Computed values

tetragonal C2FeSc in P4/nmm, No. 129
functional: r²SCAN
net magnetization: 0.0 Bohr magnetons per atom